Simulation summary

Task: estimate the DFT (r2SCAN) result for Hf10Ga4Sn3N (P31m, No. 157) (no spin).
Answer: theoretical E_gap 0.0 eV

Task: estimate the DFT (r2SCAN) result for Hf3Pb2N2 (P6_3/mmc, No. 194).
Answer: volume 19 Å³/atom

Q: What does hybrid DFT (HSE06) give for SrMn3InAl7Te16 (P1)?
A: The density is 4.51 g/cc and the energy above the convex hull of competing phases is 37 meV/atom.

Task: estimate the r2SCAN+U result for Cd5Mn2O8 (Immm, No. 71).
Answer: theoretical E_gap 0.4 eV

Q: What does r2SCAN+rVV10 give for SrLa2Y4NiBi5S2 (R3m, No. 160)?
A: The total magnetic moment per atom is 0.0 Bohr magnetons per atom.

Q: What does DFT (r2SCAN) give for EuOs2P2 (I4/mmm)?
A: The total magnetic moment per atom is 1.4 Bohr magnetons per atom.

Q: What does DFT (r2SCAN) give for K2BaAu4 (Pmma, No. 51)?
A: The theoretical E_gap is 0.0 eV.

Q: What does DFT (r2SCAN) give for Ta3Cr3N (Fd-3m, No. 227)?
A: The shear modulus is 141 GPa and the Young's modulus (Y) is 358 GPa.